Simulation summary

[DFT-r2SCAN] amorphous oxide with a metal composition of In:Ga:Zn = 5:1:6, O atom (neighbours Zn at 1.91 Å (which has 3 O), Zn at 1.98 Å (4 O), Zn at 1.98 Å (4 O), Zn at 2.07 Å (4 O); 3.52 Å from the defect) at an O vacancy (charge +1; the missing O was bonded to 1 In and 2 Zn; nearest metals Zn at 1.9 Å, Zn at 1.9 Å, In at 2.3 Å, Zn at 2.8 Å and Zn at 3.1 Å) (remark: a learned potential made the glass; it may ionize in a larger cell; this form is never the stable one in HSE06): atomic s spin population ρs in the PAW sphere = 0.003 electrons, on-site p spin magnetisation within the PAW radius = 0.031 electrons
[transition-state theory on rev-vdW-DF2//r2SCAN+rVV10] native copper oxide modeled as Cu2O(100) with 5.6 bridging OH nm⁻², reaction OH* + AcOH → OAc* + H2O (AcOH = acetic acid), 1.43 nm² surface unit cell, gas-phase pressure of 10 Pa (remark: this method missed its lab check on sticking probabilities): Arrhenius activation energy of the reaction from the adsorbed state at 250 °C = 0.44 eV, base-10 logarithm of the unimolecular rate constant from the adsorbed state in s⁻¹ at 250 °C = 8.3, log10 of the reverse rate constant in s⁻¹ at 250 °C = 11.6, log10 of the reactive sticking coefficient at 250 °C = -2.3
[r2SCAN-D4//ωB97X-D3(BJ)] dissociative attachment of a free electron to COBr2 (gas phase, products CBr2⁻ and O) (remark: not checked against measurements): thermochemical reaction threshold ΔE(0 K) = 5.30 eV
[ωB97M-V//ωB97X-D3(BJ)] electron-impact ion-pair formation from gas-phase Y(NH2) giving Y⁺ + NH2⁻ (remark: not checked against measurements; a ground state's spin is unsure; spin-contaminated): thermochemical reaction threshold ΔE(0 K) = 9.74 eV
[DFT-HSE06] rhombohedral GeTe, beryllium atom occupying a germanium lattice site (BeGe) (remark: this method missed its lab check): only stable charge state = 0.00 e
[r2SCAN with a full core hole] amorphous oxide with a metal composition of In:Ga:Zn = 3:1:1, O atom (of a hydroxyl; neighbours Zn at 1.99 Å (which has 4 O), In at 2.13 Å (5 O), Zn at 2.41 Å (5 O); H at 1.000 Å; 1.0 Å from the defect) at interstitial H (charge +1; as a hydroxyl; nearest metals Zn at 2.4 Å, Zn at 2.4 Å, In at 2.6 Å, Zn at 2.8 Å and Zn at 2.9 Å) (remark: such values missed their lab check; a learned potential made the glass): oxygen K-edge absorption threshold shift ΔE relative to the same atom in the absence of the defect = 1.69 eV, E_centroid(with defect) − E_centroid(without defect) for the same atom's O K-edge absorption = 1.04 eV
[ωB97M-V//r2SCAN+rVV10] amorphous Ta2O5 with 4.7 OH per nm², reaction [C2H5O]* + HfCl4 → Cl* + [C2H5O]HfCl3 at a full inhibitor layer of ethanol (bound by EtOH + OH* → C2H5O* + H2O; 4.7 per nm²), 1.27 nm² cell (remark: not checked against measurements; in the adsorbed product the ligand only bridges to the surface; one patch of a glass that a learned potential made; the slab has a lower form): energy change of reaction from isolated reactants to adsorbed products = -1.32 eV
[r2SCAN+rVV10] SiMe2(NMe2)2 adsorbed on α-cristobalite SiO2(101) with 4.9 single silanols per nm², not dissociated, surface concentration 0.61E14 cm-2: shortest hydrogen bond donated by surface O-H groups, H···N distance = 1.45 Å, largest change in Si-N bond length on adsorption = 0.068 Å, largest change in C-N bond length on adsorption = 0.025 Å
[transition-state theory on optB88-vdW//r2SCAN+rVV10] amorphous HfO2 with 6.7 OH per 100 Å² of surface, reaction O-H* + HfCp(NMe2)3 → O-Hf(C5H5)(NMe2)2* + HNMe2 (HfCp(NMe2)3 = (cyclopentadienyl)tris(dimethylamido)hafnium) at a full inhibitor layer of trichloro(propyl)silane (bound by Si(nPr)Cl3 + H* → SiC3H7Cl2* + HCl; 2.5 per nm²), less one molecule per cell,, 1.19 nm² surface unit cell, gas-phase pressure of 10 Pa (remark: not checked against measurements; a surface atom is drawn up, over an unknown barrier; from a constrained structure, not a true saddle; one patch of a glass that a learned potential made; the top may be a constrained point on the way into the layer; with estimated vibrations): common logarithm of the net per-site reaction rate in s⁻¹ at 150 °C, competition from other reactions ignored = -8.1, common logarithm of the net per-site reaction rate in s⁻¹ at 250 °C, competition from other reactions ignored = -7.4, common logarithm of the net per-site reaction rate in s⁻¹ at 350 °C, competition from other reactions ignored = -7.4
[r2SCAN+rVV10] unsupported (110) nanosheet comprising 8 cationic layers of t-Hf0.5Zr0.5O2 (P42/nmc), Miller indices referred to a 3.6 × 3.6 × 5.2 Å cell, alternating Hf and Zr planes, 2 O each replaced by 2 F per surface per 26 Å² cell (remark: not checked against measurements; it may have no barrier to the lower form; only metastable): Δd_1,2/d_bulk (cation layers counted from the higher-vacuum-level face) = 6.6 %, Δd_2,3/d_bulk (cation layers counted from the higher-vacuum-level face) = -5.9 %, Δd_3,4/d_bulk (cation layers counted from the higher-vacuum-level face) = 6.2 %, Δd_4,5/d_bulk (cation layers counted from the higher-vacuum-level face) = -2.2 %, Δd_5,6/d_bulk (cation layers counted from the higher-vacuum-level face) = 0.5 %, Δd_6,7/d_bulk (cation layers counted from the higher-vacuum-level face) = -1.6 %
[RPBE//r2SCAN+rVV10] TiN(111), with a full layer of O in the places of the next N, and H on one O in three, carrying the product of Mo(CO)6 → Mo(CO)5* + CO, reaction Mo(CO)5* + H2 → MoH(CO)5* + H* (with that H on an atom that held the fragment), 0.93 nm² supercell (remark: not checked against measurements; other bonds change too; the precursor's own reaction is doubtful): energy change of reaction from isolated reactants to adsorbed products = 0.31 eV
[rev-vdW-DF2] atomic Cl adsorbed on bare tetragonal W2N(001), of the β-Mo2N type, at an adsorbate coverage of 0.68 per square nanometre (remark: the same calculation in r2SCAN+rVV10 missed its lab check; the surface is metastable, as it has a lower form): adsorption energy, defined as E(adsorbate/surface) − E(surface) − E(free adsorbate) = -4.35 eV, energy of adsorption from half an isolated Cl2 molecule = -2.93 eV
[transition-state theory on ωB97M(2)//PBE0-D3(BJ)] gas-phase reaction TaCl5 + NH3 → TaCl4(NH2) + HCl (remark: not checked against measurements; the barrier from the reactants' complex may be much higher): lg(k′/s⁻¹) at 200 °C and 100 Pa coreactant partial pressure, pseudo-first-order = -0.2, lg(k′/s⁻¹) at 300 °C and 100 Pa coreactant partial pressure, pseudo-first-order = 0.4, lg(k′/s⁻¹) at 400 °C and 100 Pa coreactant partial pressure, pseudo-first-order = 0.8
[DFT-HSE06] V_Mo+H_ad defect complex in freestanding 2H-MoS2 (monolayer) (remark: not checked against measurements): binding energy for neutral defects (positive = bound) = 2.32 eV
[RPBE + transition-state theory with r2SCAN vibrations] LaSi2 [I41/amd], silicon monovacancy (VSi) (remark: the same calculation in r2SCAN missed its lab check on diffusion in compounds): log10 Dd ∥ c (defect diffusivity in cm²/s, T = 300 °C) = -5.9
[PBE0-D3(BJ)] gas-phase reaction WCl(NMe2)5 → WCl(NMe2)4 + NMe2: d(W-N) to the leaving ligand in the reactant = 2.006 Å, cumulative Wiberg-Mayer bond order of the leaving ligand to the remaining fragment = 0.92, relaxed bond force constant k_relaxed for the bond that dissociates = 294 N/m, net charge on the dissociating ligand in the undissociated reactant from Bader analysis = -0.40 e, electronic dissociation energy with fragments kept at their geometries in the reactant = 311 kJ mol⁻¹
[HSE06 on r2SCAN geometries] amorphous oxide with a metal composition of In:Ga:Zn = 2:1:3, In atom (bonded to 6 O at 2.08 to 2.32 Å), pristine structure from quench run 2 (remark: such values missed their lab check, which had only other elements; a learned potential made the glass): ¹¹⁵In NQCC (C_Q) = 207 MHz
[optB88-vdW//rev-vdW-DF2] elementary step CH3CHCH* → CH3CCH* + H* on the Si-terminated (011) surface of PtSi (axes b < a < c) (remark: not checked against measurements): ΔE of reaction with adsorbates at infinite separation = -0.01 eV
[r2SCAN+rVV10] MFM capacitor at V = 0 (film: Pca21 Hf0.5Zr0.5O2 (001), both electrodes: W (110)), 8 cation layers thick, ordered alloy, bcc W strained to match the film, abrupt single-domain model, polarization referenced to cubic fluorite, top interface with all outermost cations replaced by La and 1/2 O removed per outermost cation, polarization pointing toward that interface (remark: not checked against measurements): top-interface n-type SBH change from its stoichiometric value = -0.37 eV
[DFT-r2SCAN] amorphous In-Zn-O with In:Zn = 1:5, O atom (bonded to 5 Zn; 3.56 Å from the defect) at interstitial H (charge +1; as a hydroxyl; nearest metals Zn at 2.4 Å, Zn at 2.5 Å, Zn at 2.5 Å, Zn at 2.6 Å and Zn at 2.7 Å) (remark: not checked against measurements; a learned potential made the glass; includes a lasting rearrangement of the glass; without the cell's charged background, about 0.2 eV higher per unit of positive charge; with the core hole its sign may differ): initial-state chemical shift of the O 1s binding energy from its mean in the defect-free film = 0.19 eV, initial-state oxygen 1s core-electron binding energy minus that of the same atom without the defect = 0.08 eV
[rev-vdW-DF2] V_W vacancy in freestanding 1L-WSe2 (2H phase) at biaxial strain ε = +2% (tensile): thermodynamically stable charge state with the Fermi level at mid-gap = 0.00 e
[r2SCAN + Kubo-Greenwood on PBEsol geometries] CuAl [C2/m], atomic site-swapping disorder, long-range order parameter S = 0.50, with 1 fully ordered and 0 fully disordered, static lattice, directionally averaged (remark: not checked against measurements; not fully relaxed): electrical resistivity in the T → 0 limit = 41.2 μΩ-cm
[DFT (LDA)] TiO2 in the rutile structure with W on 1 of the Ti sites and N on 2 of the O sites in 8 formula units, lowest-energy configuration found, relaxed to zero stress, space group Cm, parent rutile axes with a ≤ b (remark: not checked against measurements; the cell is polar, so this may be a frozen ferroelectric's response; undoped rutile TiO2 comes out much too soft; includes local shifts around the defects): point-charge polarization with formal ionic charges = 17.5 μC cm⁻²
[r2SCAN+rVV10] HfCl4 adsorbed on hydroxylated MgO(111), with 13.1 bridging OH per nm², not dissociated, surface concentration 1.09E14 cm-2 (remark: not checked against measurements): adsorption energy, defined as E(adsorbate/surface) − E(surface) − E(free adsorbate) = -2.52 eV